DFT results

Q: What does r2SCAN and r2SCAN+rVV10 give for La6MgGe2Se14 (space group P3)?
A: The high-frequency dielectric constant is 7.61, the ε_ion is 8.67, the optical index n is 2.76, the birefringence Δn is 0.040, the sub-bandgap reflectance is 0.219 and the clamped-ion polarisability is 100 Å³ per formula unit.

Task: estimate the HSE result for dichromium pentafluoride (space group C2/c).
Answer: high-frequency dielectric constant 2.47, optical index n 1.57, birefringence Δn 0.036, sub-bandgap reflectance 0.049 and clamped-ion polarisability 7.02 Å³ per formula unit

Task: estimate the HSE result for Y3RhO6 (space group R-3).
Answer: high-frequency dielectric constant 4.18, optical index n 2.04, birefringence Δn 0.062, sub-bandgap reflectance 0.118 and clamped-ion polarisability 16.8 Å³ per formula unit

Q: What does HSE give for magnesium telluride (space group R3m)?
A: The high-frequency dielectric constant is 4.99, the optical index n is 2.23, the birefringence Δn is 0.016, the sub-bandgap reflectance is 0.145 and the clamped-ion polarisability is 9.10 Å³ per formula unit.